First-principles data

the transition state of the gas-phase ligand exchange Rh(CH2CHCH2)3 + Al(N(CH3)2)3 → Rh(CH2CHCH2)2(N(CH3)2) + Al(CH2CHCH2)(N(CH3)2)2, singlet path, step 1 of 2 | ωB97X-D3(BJ) | rhodium–carbon distance for the bond that the reaction cleaves: 2.09 Å | MBO(Rh–C) for the bond broken during the reaction: 0.95 | aluminum–nitrogen distance for the bond that the reaction cleaves: 1.79 Å | MBO(Al–N) for the bond broken during the reaction: 1.07 | Rh–N distance (bond formed in the reaction): 3.90 Å | MBO of the Rh–N bond that forms in the reaction: 0.00
homogeneous gas reaction in which Rh(CH2CHCH2)(CO)2 and SiCl(CH3)3 swap ligands to yield RhCl(CO)2 and Si(CH2CHCH2)(CH3)3 | ωB97X-D3(BJ) | length of the reacting Rh–C bond in the first reactant: 2.17 Å | Rh–C Mayer bond order in the first reactant (reacting bond): 1.51 | Rh partial charge in the first reactant (Hirshfeld scheme): 0.16 e | internuclear distance of the reacting Si–Cl bond in the second reactant: 2.08 Å | Mayer's bond order for the reacting silicon-chlorine bond in the second-listed reactant: 1.09 | Hirshfeld charge of the silicon atom in the second reactant: 0.39 e